Calculated properties

At the HSE06 level, Ag_{Zr} (q = 0) (13-fold site) in Zn2AgZr3 (P4/mmm, tetragonal) (24-atom supercell, referenced to the pure elements) (remark: doubtful: it includes the strain energy of another functional's geometry) shows a formation energy of 0.55 eV.
According to r2SCAN+rVV10, V_{Cl} (q = 0) (2-fold site) in MnNaK2Cl6 (I4/m, tetragonal) (30-atom supercell, referenced to the pure elements) (remark: doubtful: it includes the strain energy of another functional's geometry) has a formation energy of 1.64 eV.
At the MACE-MPA-0 (machine-learned potential) level, Ti_{P} (q = 0) in TiScP (P4/nmm, tetragonal) (48-atom supercell, referenced to the pure elements) shows a formation energy of 5.35 eV.
According to HSE06, a neutral Al vacancy (2-fold site) in RhAl5 (I4/mcm) (48-atom cell, Al-rich) (remark: doubtful: it includes the strain energy of another functional's geometry) has a formation energy of 1.90 eV.
According to PET-MAD-S 1.6 (machine-learned potential), a neutral Ge vacancy in Ti3Nb2Ge3 (P63/mcm) (32-atom cell, from the pure elements) has a formation energy of 3.58 eV.
At the r2SCAN level, V_{N} (q = 0) (site 2 of 3) in Ga6N3P2As (Pm, monoclinic) (24-atom supercell, referenced to the pure elements) shows a formation energy of 2.56 eV.
At the r2SCAN level, W_{Nb} (q = 0) in W2NbZrN4 (P-6m2, hexagonal) (32-atom supercell, referenced to the pure elements) (remark: doubtful) shows a formation energy of 2.65 eV.
According to r2SCAN, a neutral Zr-on-Sn antisite in Zr6CoSn2 (P-62m) (27-atom cell, from the pure elements) has a formation energy of 1.87 eV.